RPBE run on Al3Sc (scandium trialuminide) (Pm-3m), S substituting for Sc in an off-center position (remark: not checked against measurements) finished: formation energy relative to the most stable S site in the extreme Al-rich limit, where a native defect has zero formation energy = 0.00 eV, formation energy relative to the most stable S site in the extreme Sc-rich limit, where a native defect has zero formation energy = 2.56 eV, E_f − E_f,min for S sites at mid-range chemical potentials = 1.08 eV
r2SCAN+rVV10 run on Co monomer on bare GaN(10-10) (remark: functionals disagree on its spin) finished: adatom–N bond length (shortest) at the most stable site = 1.92 Å, perpendicular height over the clean surface's highest atom, in the most favorable site = 1.52 Å, net Bader charge at the lowest-energy adsorption site = 0.36 e, absolute Hirshfeld spin moment of the adatom at its most stable site = 2.65 μ_B